Computed values

GLLB-SC gives AgGaS2 (No. 156) (remark: doubtful: the cells may differ in a second way, such as a distortion that only some of them made, so their differences needn't come from the stated change) an electron effective mass of 0.34 m_e.
r²SCAN-L gives LuSiO (No. 166) (+3.38% shear strain between [11-20] and [1-100]) an electron effective mass of 0.29 m_e.
rVV10 gives CH4N2Se (No. 26) (+5.4% shear strain between [100] and [001]) an electron effective mass of 2.24 m_e.
TASK gives C5H8NO3PS (No. 14) (at 1.5 GPa) (remark: doubtful) an electron effective mass of 8.25 m_e.
GAM gives PbBi2S4 (No. 166) an electron effective mass of 0.27 m_e.
rev-vdW-DF2 predicts that HfZr2Se6 (No. 163) (+2% biaxial strain in the (0001) plane, other dimensions held) has an electron effective mass of 0.52 m_e.
PBEsol predicts that epsilon-In2S3 has an electron effective mass of 0.07 m_e.
r2SCAN gives BaAl2Ga2O7 (P63/m) (at 3 GPa) an electron effective mass of 0.39 m_e.
PBEsol+D3 predicts that defect chalcopyrite CdAl2S4 (I-4) has an electron effective mass of 0.26 m_e.
rev-vdW-DF2 predicts that ordered W0.75Mo0.25S2 (No. 44) (at 8 GPa) (remark: doubtful) has an electron effective mass of 0.45 m_e.
r²SCAN+D3(BJ) gives C2Cl4N3P (No. 63) (at 1 GPa) (remark: doubtful) an electron effective mass of 3.51 m_e.
LDA predicts that MoSeTe (No. 8) (-0.5% biaxial strain in the (100) plane) (remark: doubtful) has an electron effective mass of 0.52 m_e.
PBEsol predicts that CsVCl6 (F-43m) has an electron effective mass of 2.25 m_e.
r2SCAN gives CaAl2Te4 (No. 97) (+2% biaxial strain in the (110) plane) an electron effective mass of 0.31 m_e.
HSE06 predicts that BaSrS2O8 (No. 164) has an electron effective mass of 0.67 m_e.
TASK gives MgMnSe2 (No. 115) (+1% biaxial strain in the (001) plane) an electron effective mass of 1.49 m_e.